We ran DFT-PBEsol on ZnCdSb2P2 (Pm) (1 + 1 superlattice) and found that its enthalpy of formation is 0.16 eV per atom.